First-principles data

compound	space group	theory	volumetric mass density [g/cm^3]	atomisation energy per atom [eV atom⁻¹]	electronic DOS g(EF) [per eV per atom]
LaMgSiB3	I4/mmm	r²SCAN	4.21	5.37	0.126
Li₂RuZn	Pmmm, no. 47	r²SCAN	5.58	2.73	0.374